Simulation summary

According to DD-PBE0 on HSE06 geometries, C on Si's site next to F on C's site in 4H-SiC [P63mc] (4H polytype, charge +2, spin 1/2, on the hexagonal site of Si and the quasi-cubic site of C, about Cs symmetry, nucleus: C with 1 C at 1.56 Å and 3 Si at 1.92 to 1.94 Å, 1.56 Å from the atom with the most spin, mean of 2 alike) has a carbon-13 contact hyperfine coupling of -19.2 MHz, a dipolar ¹³C hyperfine coupling constant T (A∥ = a_iso + 2T) of 1.92 MHz and a N↑ − N↓ in the atom's Voronoi cell of 0.019 electrons.